α-cristobalite SiO2(101) with 4.9 single silanols per nm², after adding 2.5 HF per nm², one impact of a neutral 50 eV Ar atom, incident along the normal, aimed at a point 0.1 Å from the highest Si atom, on a line that passes 0.65 Å from F 0.4 Å above the top and 0.10 Å from Si 1.1 Å below the top, slab at 0 K by r2SCAN molecular dynamics (remark: not checked against measurements; a longer run might end differently; an atom too slow to escape was removed all the same; one trajectory, not a mean) -> N_broken, slab bonds still broken between remaining atoms after relaxing 1, number of bonds formed in the slab between the remaining atoms after relaxation 2
(100)-oriented Si slab with a 2×1 reconstruction and every dimer atom singly terminated by Cl, one impact of a neutral 50 eV Ar atom, incident at 55° from the normal, on a line that passes 0.91 Å from Cl 1.9 Å above the top and 1.65 Å from Si 1.2 Å below the top, slab at 0 K by PBEsol molecular dynamics (remark: not checked against measurements; one trajectory, not a mean) -> N_broken, slab bonds still broken between remaining atoms after relaxing 1, number of bonds formed in the slab between the remaining atoms after relaxation 1
WSe2 (monolayer), one impact of a neutral 25 eV Ar atom, incident along the normal, aimed at a point 0.1 Å from the highest atom, which is Se, on a line that passes 0.10 Å from Se at the top and 1.81 Å from W 1.7 Å below the top, slab at 0 K by r2SCAN molecular dynamics (remark: not checked against measurements; one trajectory, not a mean) -> N_broken, slab bonds still broken between remaining atoms after relaxing 0.00, number of bonds formed in the slab between the remaining atoms after relaxation 0.00
fluorinated (-111) surface of monoclinic HfO2 with 18.3 fluorine atoms per square nanometer, one impact of a neutral 25 eV Ar atom, incident at 55° from the normal, on a line that passes 1.85 Å from F 1.2 Å above the top and 0.91 Å from F 0.9 Å above the top, slab at 0 K by r2SCAN molecular dynamics (remark: not checked against measurements; one trajectory, not a mean) -> N_broken, slab bonds still broken between remaining atoms after relaxing 4, number of bonds formed in the slab between the remaining atoms after relaxation 3
bare W(110) slab, one impact of a neutral 25 eV O atom, incident along the normal, on a line that passes 0.87 Å from W at the top and 0.84 Å from W 2.1 Å below the top, slab at 0 K by PBEsol molecular dynamics (remark: not checked against measurements; one trajectory, not a mean) -> no. of slab bonds still broken at the end 0.00
NH2- and NH-containing a-Si3N4 in a rearranged atomic configuration, one impact of a neutral 25 eV H atom, incident along the normal, on a line that passes 1.12 Å from N 4.2 Å below the top and 0.41 Å from Si 5.2 Å below the top, slab at 0 K by r2SCAN molecular dynamics (remark: not checked against measurements; the slab is thin for this impact; one trajectory, not a mean; a learned potential made the glass) -> no. of slab bonds still broken at the end 0.00
(100) face of TiN with no adsorbed species, one impact of a neutral 50 eV Ar atom, incident at 30° from the normal, on a line that passes 0.06 Å from N at the top and 1.98 Å from Ti 0.2 Å below the top, slab at 0 K by r2SCAN molecular dynamics (remark: not checked against measurements; one trajectory, not a mean) -> N_broken, slab bonds still broken between remaining atoms after relaxing 6, number of bonds formed in the slab between the remaining atoms after relaxation 3